According to SG4, Pb2Cd2SnSe5 (P-1) (at 4 GPa) has a computed energy band gap of 0.25 eV.
According to HSE06, InGe2Te3 (Immm) (+1.5% (001) biaxial strain) has a computed energy band gap of 0.00 eV.
According to HSE12s, HfZrPt12In2 (I4/mmm) has a computed energy band gap of 0.00 eV.
At the vdW-DF-C09 level, ordered In0.5Al0.25Ga0.25Se (P1) (-0.8% (010) biaxial strain) shows a computed energy band gap of 0.39 eV.
According to GW (G₀W₀@r²SCAN), MnMgSe2 (P-4m2) (+1% (001) biaxial strain) has a computed energy band gap of 2.73 eV.
At the HSE06+D3 level, C16H24I4CuN2 (C2) shows a computed energy band gap of 1.52 eV.
At the HSE12s level, Pd2Co (C2/m) (spin-paired calculation) shows a computed energy band gap of 0.00 eV.
At the r²SCAN level, ordered Cd0.6Hg0.4S0.6Te0.4 (I-4m2) shows a computed energy band gap of 0.25 eV.